Computed values

formula & symmetry & functional & remark & result \\
\hline
Ir$_{2}$Sc$_{5}$O$_{12}$ & C2/m, no. 12 & PBE0 & - & maximum local magnetic moment 0.21 μ_B; saturation magnetisation μ_0M_s 0.00 T; lowest energy among non-FM spin configurations, referenced to FM -2 meV per magnetic atom \\
Ca7Re8O32 & P-4 & r²SCAN & - & maximum local magnetic moment 0.33 μ_B; saturation magnetisation μ_0M_s 0.00 T; lowest energy among non-FM spin configurations, referenced to FM -2 meV per magnetic atom \\
β-TiBr$_{3}$ & - & r2SCAN+rVV10 & - & maximum local magnetic moment 0.64 μ_B; saturation magnetisation μ_0M_s 0.00 T; lowest energy among non-FM spin configurations, referenced to FM -91 meV per magnetic atom \\
Mo$_{2}$BeN$_{4}$ & P6$_{3}$/mmc, no. 194 & r²SCAN & the magnetic order is undecided & maximum local magnetic moment 0.17 μ_B; saturation magnetisation μ_0M_s 0.08 T; magnitude of the spin polarization at the Fermi level 33 % \\